Q: What does r2SCAN give for the (310) surface of Li4SiSb3 in Im-3m (remark: perhaps lowered by a distortion)?
A: The surface energy γ is 0.07 J/m^2.

Q: What does r2SCAN give for a (100)-oriented Li3Cd surface in #221?
A: The surface energy γ is 0.58 J/m^2.

Task: estimate the r2SCAN result for a (011)-oriented BaIn2O4 surface in #33.
Answer: surface energy γ 0.80 J/m^2

Q: What does r2SCAN+rVV10 give for a (102)-oriented SrCa2PbTe4 surface in #123?
A: The surface energy γ is 0.56 J/m^2.

Task: estimate the PBEsol result for the (112) surface of Ti2Pt2AlSb in I-42d (remark: may be polar).
Answer: surface energy γ 1.65 J/m^2

Task: estimate the r2SCAN result for the (112) surface of Fe8Co7Ni in P4/mmm.
Answer: surface energy γ 2.71 J/m^2

Q: What does PBEsol give for a (111)-oriented Cu3Al surface in #139?
A: The surface energy γ is 1.76 J/m^2.

Q: What does r2SCAN+rVV10 give for the (100) surface of Zn2PI in Pna21?
A: The surface energy γ is 0.51 J/m^2.

Task: estimate the r2SCAN+U result for a (102)-oriented WO3 surface in #14.
Answer: surface energy γ 0.55 J/m^2

Task: estimate the r2SCAN result for a (101)-oriented ErLuH2O2 surface in #115 (remark: may be polar).
Answer: surface energy γ 1.23 J/m^2

Task: estimate the r2SCAN+rVV10 result for a (001)-oriented KTlGa2Te3 surface in #12 (remark: may be polar).
Answer: surface energy γ 0.61 J/m^2

Task: estimate the r2SCAN result for a (10-11)-oriented KGa5N5H surface in #156 (remark: may be polar).
Answer: surface energy γ 1.72 J/m^2

Task: estimate the r2SCAN+rVV10 result for a (001)-oriented Hg3Te2I2 surface in #35 (remark: may be polar).
Answer: surface energy γ 0.29 J/m^2

Q: What does r2SCAN give for the (11-20) surface of Ti2Be17 in R-3m?
A: The surface energy γ is 2.65 J/m^2.

Q: What does r2SCAN give for a (301)-oriented SnGe7B24 surface in #8 (remark: may be polar)?
A: The surface energy γ is 2.20 J/m^2.

Task: estimate the r2SCAN result for a (11-23)-oriented Fe4CoNi2 surface in #166.
Answer: surface energy γ 2.50 J/m^2